First-principles data

formula, space group, system, theory, remark, result
TeAsI, C2/m, -, HSE06+D3, -, mean atomic volume 32.0 A^3/atom
RhPdO2 delafossite, -, under uniaxial strain of -2.4% in the [0001] direction, SOGGA, -, mean atomic volume 11.7 A^3/atom
PdNi2B, Cmcm, -, BLYP, doubtful: it includes the strain energy of another functional's geometry, formation energy -0.08 eV/atom
Ta3W2Si3 (tantalum tungsten silicide), Imm2, -, r²SCAN, -, mean atomic volume 15.9 A^3/atom
stannite Cu2CdSnS4, -, -, LDA, -, mean atomic volume 20.1 A^3/atom
CdTa2O6 (cadmium tantalum oxide), P4_2/mnm, -, r²SCAN, -, calculated VBM–CBM gap 3.19 eV
Pb4Hg3S6Se, R3m, -, GGA-PBEsol, -, conduction-band effective mass 0.11 m_e
W2GeSn3, Cm, [010]–[001] shear strain: +4.5%, rev-vdW-DF2, -, DOS near EF (about ±0.2 eV) 0.299 states/eV per atom
intermetallic Hf3Pb, Cmcm, -, SevenNet-0 (machine-learned potential), doubtful, min. optical phonon freq. at Γ (imag. as negative) 41.93 cm⁻¹
Pt3SSe5, P31m, -, HSE06+D3(BJ), doubtful: it relaxed to a cell whose proportions differ from the given one's by over 8%, mean atomic volume 18.7 A^3/atom
C10H2Cl2O2S2, P2_1/c, P = 4 GPa, optB86b-vdW, -, calculated smallest valence-to-conduction band gap at the same k-point 0.359 eV
In4B3P6Sb, R3m, -, GGA-PBEsol, -, bulk elastic modulus 81 GPa